Computed values

Within HSE06 hybrid DFT, a (10-10) slab of hexagonal InPdLa (space group P-62m, no. 189) (6.6-Å-thick slab) is found to have a DOS near EF (about ±0.2 eV) of 0.492 states/eV per atom.

Within HSE06 hybrid DFT, a (100) slab of monoclinic GaFe5 (space group C2/m, no. 12) (10.4-Å-thick slab) is found to have a DOS near EF (about ±0.2 eV) of 0.305 states/eV per atom, a spin polarisation in the vicinity of the Fermi level of -12.58 % and a maximum local spin moment of 3.135 μB.